Simulation summary

r²SCAN+rVV10 predicts that Rb3PuCl6 (space group P21/c) has a calculated least direct gap of 1.17 eV and a calculated band gap with spin-orbit coupling of 0.94 eV. HSE06 predicts that KVF₆ (potassium vanadium fluoride) (space group R3̄) has a calculated band gap of 5.01 eV.